According to PBEsol, a (10-10)-oriented MoB2 surface (space group #194) (thickness t = 10.1 Å) has a work function of 4.5 eV.
According to PBE, a (110)-oriented BeCo surface (space group #221) (thickness t = 9.2 Å) has a mean distance to the nearest neighbour of 2.230 Å, a distance between the film's outermost nuclei of 7.316 Å and a shortest distance between two atoms of 2.218 Å.
At the LDA level, WMo3Te8 (space group #25) (remark: doubtful) shows an electron effective mass of 0.48 electron masses.
According to LDA, a (001)-oriented baddeleyite-type TaNO surface (thickness t = 7.6 Å) has a surface energy of 2.1 J/m².
According to PET-OMat-S (machine-learned potential), Ni2Au3Al3 (space group #99) has a volume of 15 Å³ per atom.
At the HSE06@PBE level, a (11-20)-oriented Al2CS surface (space group #156) (thickness t = 3.4 Å) shows a computed smallest direct gap of 3.123 eV.
At the PBEsol level, a (11-20)-oriented ZnGeAs2 surface (space group #160) (thickness t = 8.0 Å) shows a mean distance to the nearest neighbour of 2.394 Å, a distance between the film's outermost nuclei of 6.938 Å and a shortest distance between two atoms of 2.337 Å.
At the r2SCAN level, YSc3HfZrO10 (space group #8) shows a density of 4.837 g/cm³, a mean distance to the nearest neighbour of 2.063 Å, a lattice constant a of 10.65 Å, a lattice constant b of 3.982 Å, a lattice constant c of 10.58 Å and a β of the conventional cell of 90.79 °.